Computed values

r2SCAN meta-GGA gives Zr5Se3S in Cm a density of states within about 0.4 eV of the Fermi level of 0.609 states/eV per atom and an energy of mixing from Zr5Se4 and Zr5S4 in the I4/m structure of 0.898 meV/atom.
r2SCAN meta-GGA gives the (001) surface of Pt6Pd5Ga in Immm (11.7 Å film) a density of states within about 0.2 eV of the Fermi level of 1.272 states/eV per atom.
BEEF-vdW predicts that the (100) surface of Cd2Hg3Te5 in Imm2 (9.2 Å film) (remark: doubtful: it includes the strain energy of another functional's geometry) has a surface energy of 0.18 J/m².
GGA-PBEsol gives Ti4CrGe3 in I4/mcm a bulk modulus of 160 GPa.
r2SCAN+D3(BJ)+SOC predicts that Ag2SiTe3 in Cmc2_1 has a mean electron effective mass of 0.12 electron masses.
HSE06 hybrid DFT gives the Sn_{Ga} defect (site 2 of 3) in In3Ga3N4As2 in P3m1 (1-in-9 replacement) a substitution energy of 1.00 eV.
GGA-PBEsol gives the (11-20) surface of MgCdZn2Te4 in P3m1 (8.8 Å film) an ionization potential of 5.54 eV.
MACE-MPA-0 (machine-learned potential) gives the Pb_{In} defect in AuAg3In in R3m (1-in-7 replacement) a substitution energy of 0.51 eV.
r2SCAN meta-GGA predicts that the As_{Ge} defect (next to 3 Hf and 6 Ru) in HfRuGe in Cc (1-in-12 replacement) has a substitution energy of -0.13 eV.
HSE06 hybrid DFT gives the (110) surface of V4Pt5Au in P4/mmm (5.7 Å film) (remark: doubtful: it includes the strain energy of another functional's geometry) a surface energy of 2.50 J/m².
GGA-PBEsol gives the (001) surface of VNbO4 in I41/a (12.6 Å film) a work function of 4.55 eV.
r2SCAN+D3(BJ)-ATM predicts that BeZn3S2Se2 in R3m has a formation energy of -0.95 eV per atom.
r2SCAN meta-GGA gives a two-dimensional crystal of Cu2CrS4 an electron affinity of 5.14 eV.
GGA-PBEsol gives Rh4Pt5Zn in P4/mmm a lattice constant a of 2.731 Å, a lattice constant c of 19.05 Å, a density of 16.97 g/cm³, a mean distance to the nearest neighbour of 2.700 Å and a shortest distance between two atoms of 2.673 Å.
HSE06 hybrid DFT predicts that the Ti_{V} defect (site 2 of 2) in HfV2MoO10 in Pmn2_1 (1-in-4 replacement) has a calculated widest gap near the Fermi level of 2.828 eV, a calculated gap between filled and empty levels of 0.000 eV and a largest spin moment on one atom of 0.230 μB.
WC gives Ba2MgO3(001) surface in C2/c (film thickness 6.2 Å) an ionization potential of 3.52 eV.
HSE06 hybrid DFT gives the (101) surface of SrBe2N2 in I4/mcm (8.9 Å film) a calculated smallest direct gap of 2.819 eV.
r2SCAN meta-GGA predicts that Sc3VRu4(110) surface in P4/mmm (film thickness 10.9 Å) has a mean distance to the nearest neighbour of 2.611 Å, a distance between the film's outermost nuclei of 9.057 Å and a shortest distance between two atoms of 2.401 Å.
GGA-PBEsol predicts that Cu substituting for Ni (11-fold site) in Ni6HfGe4 in P-6m2 (1 in 18) has a substitution energy of 0.71 eV.
r2SCAN meta-GGA gives Hf3Zr9Mo3C13F2 in P1 (closely spaced dopants) a shortest distance between the two F atoms of 3.278 Å.
HSE06 hybrid DFT predicts that the Au_{Hg} defect in K2HgGeI6 in R3 (1-in-4 replacement) (remark: doubtful: the run may have ended in a false, metastable or unconverged electronic or spin state) has a calculated widest gap near the Fermi level of 2.294 eV.
r2SCAN meta-GGA predicts that the P_{Te} defect in CdZn2S2Te in Imm2 (1-in-5 replacement) has a lattice constant a of 3.933 Å, a lattice constant b of 12.35 Å, a lattice constant c of 5.785 Å, a mean distance from the doped site to its 4 nearest neighbours of 2.450 Å and a change in volume per atom of -2.588 %.
GGA-PBEsol gives the (11-20) surface of MnCo3 in P-6m2 (7.3 Å film) (remark: doubtful) a mean distance to the nearest neighbour of 2.371 Å, a distance between the film's outermost nuclei of 6.527 Å and a shortest distance between two atoms of 2.350 Å.
GGA-PBEsol gives BaYPt2P2(11-20) surface in P-3m1 (film thickness 6.2 Å) a work function of 3.74 eV.